Calculated properties

- amorphous SiO₂ with 4.1 OH groups/nm², surface O atom (bonded to Si, and to Hf of the adsorbate; 0.7 Å below the adsorbate-free surface's top heavy atom; one of 2 alike) beside the adsorbed product of the step O-H* + O-Hf(MeCp)2(OMe)* → (O)2Hf(MeCp)2* + MeOH (earlier: Hf(MeCp)2Me(OMe) binds at O-H and loses Me as CH4), coverage = 0.69/nm2: PBEsol ΔSCF on r2SCAN+rVV10 geometries (remark: its lab check passed, but had no case like this; one small patch, and a learned potential made the glass; the surface is metastable, as it has a lower form; the product may have lower forms) core-level O 1s binding energy (from the vacuum level of the adsorbate-free surface, calibrated to one measured line) 536.53 eV, core-level O 1s binding-energy shift (relative to the substrate's own line) -1.63 eV
- bare CoSi2(111), ending in a Si-Co-Si trilayer, O atom (bonded to C and Si) of intact adsorbed Si(OEt)4, coverage 0.91 per nm²: PBEsol ΔSCF on r2SCAN+rVV10 geometries (remark: its lab check passed, but had no case like this; the hole is probably overscreened in this small cell) core-level O 1s binding energy (from the Fermi level, calibrated to one measured line) 532.52 eV
- hydroxylated α-Al₂O₃(0001) slab carrying 15.3 bridging OH groups per square nanometer of surface, O atom (in a molecule with no bond to the surface; bonded to H and C; accepting an H bond from O, donating an H bond to O) of intact adsorbed hexafluoroacetylacetone (enol), coverage = 0.73/nm2: HSE06 ΔSCF on r2SCAN+rVV10 geometries (remark: its lab check passed, but had no case like this; at best metastable, as a reacted form is lower; less sure, as electrons probably drifted into a level that the hole pulls down) core-level O 1s binding energy (from the vacuum level of the adsorbate-free surface, calibrated to one measured line) 539.30 eV, core-level O 1s binding-energy shift (relative to the substrate's own line) 5.15 eV
- Ir(111) with a quarter monolayer of O adsorbed at fcc hollows in a (2×2) pattern, O atom (bonded to C, and to Ir of the surface) of intact adsorbed hexafluoroacetylacetone (enol), coverage = 0.98/nm2: RPBE ΔSCF on r2SCAN+rVV10 geometries (remark: its lab check passed, but had no case like this; a bond of the surface opens) core-level O 1s binding energy (from the Fermi level, calibrated to one measured line) 531.27 eV
- bare amorphous InGaZnO4, surface O atom (bonded to Ga, and to C of the adsorbate; 0.4 Å above the adsorbate-free surface's top heavy atom) beside intact adsorbed W(CO)6, coverage 0.86 per nm²: HSE06 ΔSCF on r2SCAN+rVV10 geometries (remark: its lab check passed, but had no case like this; one small patch, and a learned potential made the glass; a bond of the surface opens) core-level O 1s binding energy (from the vacuum level of the adsorbate-free surface, calibrated to one measured line) 537.80 eV, core-level O 1s binding-energy shift (relative to the substrate's own line) 1.76 eV
- amorphous HfO₂ with 6.7 OH groups/nm², surface O atom (bonded to 3 Hf; 3.9 Å below the adsorbate-free surface's top heavy atom) beside intact adsorbed Hf(NMe2)4, coverage = 0.84/nm2: HSE06 ΔSCF on r2SCAN+rVV10 geometries (remark: its lab check passed, but had no case like this; one small patch, and a learned potential made the glass; at best metastable, as a reacted form is lower; a bond of the surface opens) core-level O 1s binding energy (from the vacuum level of the adsorbate-free surface, calibrated to one measured line) 534.27 eV, core-level O 1s binding-energy shift (relative to the substrate's own line) -0.08 eV
- amorphous HfO2 between TiN(001) electrodes with 5.2 more O per nm², O atom (bonded to 2 Hf at 1.96 to 1.97 Å with an angle of 132°; 0.8 Å from the defect's centre; 2.8 Å into the amorphous HfO2 from the electrode's outer plane) at an O vacancy (2.1 Å into the amorphous HfO2 from the electrode's outer plane) in a stack: LAK ΔSCF on r2SCAN geometries (remark: atoms' shifts narrowly missed their lab check; one small model of the interface; the stack has a lower, rebuilt form; includes a wider rearrangement of the stack; atoms move off their sites; the oxide's binding energies are probably too high) core-level O 1s binding energy (from the Fermi level, calibrated to one measured line) 529.77 eV
- p(2×1)-O/Mo(110) (0.5 ML, threefold hollow), surface O atom (bonded to 3 Mo, and to Al of the adsorbate; 0.2 Å above the adsorbate-free surface's top heavy atom; one of 2 alike) beside reacted AlMe2Cl (split into CH3AlCl (on Mo and O) and CH3 (on Mo)), coverage = 0.89/nm2: PBEsol ΔSCF on r2SCAN+rVV10 geometries (remark: its lab check passed, but had no case like this; other products may be lower) core-level O 1s binding energy (from the Fermi level, calibrated to one measured line) 531.17 eV
- adsorbate-free Rh (111) facet, O atom (in MoO2; bonded to Mo, and to Rh of the surface) of the adsorbed product of the step MoO2Cl* → MoO2* + Cl* (earlier: MoO2Cl2 dissociates at its bond to Cl), coverage = 1.01/nm2: PBEsol ΔSCF on r2SCAN+rVV10 geometries (remark: its lab check passed, but had no case like this; the product may have lower forms) core-level O 1s binding energy (from the Fermi level, calibrated to one measured line) 529.66 eV
- β-Si₃N₄(0001) (6.0 NH₂/nm², 6.0 NH/nm²), O atom (in C6O6W; bonded to C; 4.3 Å above the adsorbate-free surface's top heavy atom; one of 4 alike) of reacted W(CO)6 (turned into C6H2NO6W (with NH2 from the slab, on Si)), coverage = 0.67/nm2: HSE06 ΔSCF on r2SCAN+rVV10 geometries (remark: its lab check passed, but had no case like this; other products may be lower) core-level O 1s binding energy (from the vacuum level of the adsorbate-free surface, calibrated to one measured line) 537.22 eV
- surface-hydroxylated m-ZrO₂(-111) (4.5 OH_br/nm²), surface O atom (bonded to Zr, and to Zr of the adsorbate; accepting an H bond from O; 0.4 Å above the adsorbate-free surface's top heavy atom) beside the adsorbed product of the step O-Zr(NMe2)3* + H2O → O-Zr(NMe2)2(OH)* + HNMe2 (earlier: Zr(NMe2)4 binds at O-H and loses NMe2 as HNMe2), coverage = 0.75/nm2: HSE06 ΔSCF on r2SCAN+rVV10 geometries (remark: its lab check passed, but had no case like this; the product may have lower forms) core-level O 1s binding energy (from the vacuum level of the adsorbate-free surface, calibrated to one measured line) 534.54 eV, core-level O 1s binding-energy shift (relative to the substrate's own line) -0.09 eV
- bare RuAl (110) substrate, O atom (bonded to C, and to 2 Al and Ru of the surface) of intact adsorbed acetone, coverage = 1.00/nm2: PBEsol ΔSCF on r2SCAN+rVV10 geometries (remark: its lab check passed, but had no case like this) core-level O 1s binding energy (from the Fermi level, calibrated to one measured line) 531.94 eV